At the r²SCAN+rVV10 level, intermetallic SrNiIn4 [Cmcm] (face: (0 1 0), rich: In) shows a surface energy of the lowest termination of (010) at the In-rich limit of 0.79 J/m².